CoPtAl2 (P21, #4)
functional: DFT-PBEsol
shortest bond length from Co to its first coordination sphere: 2.409 Å
longest Co–neighbour distance in the first coordination sphere: 2.922 Å

FeCo6Pt7 (C2/m, #12)
functional: DFT-PBEsol
shortest bond length from Co to its first coordination sphere: 2.620 Å
longest Co–neighbour distance in the first coordination sphere: 2.676 Å